Within GGA-PBE, Al7 Co1 Ti4 [Pmmm, No. 47] (remark: not the ground state) is found to have a cell length a of 3.893 Å, a b of 3.981 Å, a lattice parameter c of 11.94 Å, a density of 3.943 g/cm3 and a mean NN distance of 2.721 Å. Al5 Cu1 Mo1 W1 [P4/mmm, No. 123] ((110) in-plane biaxial strain of +3%) was studied in GGA-PBE, where its cell length a equals 3.821 Å, its lattice parameter c equals 8.540 Å, its density equals 6.373 g/cm3, its mean NN distance equals 2.651 Å, its min. W–1NN distance equals 2.651 Å and its longest W bond length in the first coordination shell equals 2.784 Å.